At the r²SCAN+D3(BJ) level, La$_2$PbI$_2$ in P$\bar{3}$m1 shows a calculated electronic band gap of 0.44 eV. At the HSE06 hybrid DFT level, SrAg$_2$GaSi(100) in I4mm (6.7 Å slab) shows a calculated electronic band gap of 0.00 eV.